{"formula": "copper manganese tungsten oxide (CuMnWO6)", "sg": "P-421m", "xc": "a test of r2SCAN's magnetic order (no splitting calculated)", "average altermagnetic spin splitting (HSE06) [eV]": 0.000}